HSE06-D3(BJ)//r2SCAN+rVV10 run on monoclinic ZrO2(-111), bare, reaction Sn(NMe2)4 → Sn(NMe2)3* + NMe2* (dissociative adsorption), 1.33 nm² cell (remark: not checked against measurements) finished: adsorption energy before reaction (negative if bound) = -3.42 eV, reaction energy (from the separated reactants to the product) = -3.13 eV, reaction energy (from the separated reactants to the product, at the best site found) = -3.71 eV
r2SCAN+rVV10 run on NH2/NH-terminated β-Si3N4(0001) (6.0 and 6.0 nm⁻², respectively), etch step (*N)2(*NH)SiF + HF(g) → (*N)2SiF2···*NH2 (HF adding across the Si-N back bond (to *NH), with a neighbouring group of the surface as the proton's relay), 1.50 nm² cell (remark: not checked against measurements) finished: adsorption energy before reaction (negative if bound) = -0.82 eV
HSE06-D3(BJ)//r2SCAN+rVV10 run on fluorinated α-Al2O3(0001), with 10.2 F per nm², ligand transfer F* + BBr3 → Br* + BFBr2, which hands Br to a top Al atom (originally bonded to 2 O and 2 F), 1.37 nm² cell (remark: not checked against measurements; the starting site has a lower form) finished: adsorption energy before reaction (negative if bound) = -0.65 eV, reaction energy (from the separated reactants to the separated products) = -0.58 eV, reaction energy (from the separated reactants to the adsorbed products, before desorption) = -1.02 eV, desorption energy of the gaseous product = 0.44 eV
RPBE//r2SCAN+rVV10 run on hydroxylated α-cristobalite SiO2(101) (4.9 OH/nm², single silanols), etch step (*O)SiF3 + HBr(g) → *OH + SiBrF3(g) (HBr breaking the last Si-O back bond; once the site has reacted with 2 HF), 1.63 nm² cell (remark: not checked against measurements; a proton is already shared or passed in the adsorbed state) finished: adsorption energy before reaction (negative if bound) = 0.20 eV
rev-vdW-DF2//r2SCAN+rVV10 run on monolayer WSe2 sheet, etch step O3(g) → O (on 1 Se) + O2 (near the surface, with no covalent bond to it) (O3 breaking its O-O bond), 1.51 nm² cell (remark: not checked against measurements) finished: adsorption energy before reaction (negative if bound) = -0.33 eV
ωB97M-V//r2SCAN+rVV10 run on α-AlF3(01-12) at its sixfold-coordinated site, ligand transfer F* + B(CH3)3 → CH3* + BF(CH3)2, which hands CH3 to a top Al atom (originally bonded to 6 F), 1.92 nm² cell (remark: not checked against measurements) finished: adsorption energy before reaction (negative if bound) = -0.71 eV, reaction energy (from the separated reactants to the separated products) = 0.46 eV, reaction energy (from the separated reactants to the adsorbed products, before desorption) = -0.85 eV, desorption energy of the gaseous product = 1.31 eV
r2SCAN+rVV10 run on Si(100)-(2×1), with one H on each dimer atom, reaction Si-H* + AlMeCl2 → Si-AlCl2* + CH4 (ligand exchange on a hydrogen-ended surface), 1.18 nm² cell (remark: not checked against measurements) finished: adsorption energy before reaction (negative if bound) = -0.67 eV, reaction energy (from the separated reactants to the separated products) = -0.59 eV, reaction energy (from the separated reactants to the adsorbed products, before desorption) = -0.79 eV, desorption energy of the gaseous product = 0.19 eV
r2SCAN+rVV10 run on (2×1) Ge(100) with one hydrogen atom chemisorbed on each atom of the surface dimers, etch step (*Ge)2GeI2 + HI(g) → (*Ge)GeI3 + *GeH (HI breaking the Ge-Ge back bond; once the site has reacted with 1 HI), 1.28 nm² cell (remark: not checked against measurements) finished: adsorption energy before reaction (negative if bound) = -0.25 eV, reaction energy (from the separated reactants to the product) = -0.44 eV